| Compound | Space group | Case | Theory | Result |
|---|---|---|---|---|
| LaAuTe2 | Pbcm | temperature: 300 | Boltzmann equation in PET-MAD, on a structure that the potential relaxed and DFT didn't | mean LTC at 300 K (phonon Boltzmann equation, machine-learned force field) 0.76 W/m-K; largest eigenvalue of the κ_l tensor at 300 K (MLIP + BTE) 1.03 W/m-K; smallest principal value of the MLIP-based BTE lattice thermal conductivity tensor at 300 K 0.40 W/m-K; ratio of maximum to minimum directional lattice thermal conductivity at 300 K from the Boltzmann transport equation with a machine learning interatomic potential 2.57; average isotopically pure lattice thermal conductivity at 300 K (BTE, machine-learning potential) 0.77 W/m-K; MLIP-BTE average phonon linewidth normalized by frequency at 300 K 3.64 % |
| tetragonal Ca2PbH | No. 129 | - | DFT (LDA) | E_form -0.62 eV/atom |
| Gd4Ga2O9 | P21/c | - | DFT (r2SCAN) | E_form -3.19 eV/atom |
| NiCu5Be7 | R3m | (10-14) surface, no spin | DFT (r2SCAN) | γ_surf 2.29 J/m^2 |